DFT results

| compound | space group | method | calculated bandgap energy [eV] |
|---|---|---|---|
| monoclinic Na2UPuTe4 | P2/m | r2SCAN+rVV10 | 0.00 |